DFT results

[r2SCAN+rVV10] (2×1)-O on Mo(110), 0.5 ML, threefold hollow adsorption, band of the rock of CH3 bonded to N (mixed with the antisymmetric N-C stretch of CH3 bonded to N; the 3rd highest in wavenumber of 4 such; 2 modes per cell) at the reacting site after the step SiMe3(NMe2) → SiMe3* + NMe2*, 1.1 nm² per periodic cell (remark: not checked against measurements; the product may have lower forms): infrared intensity (per cell, field normal to the surface) = 0.3 km/mol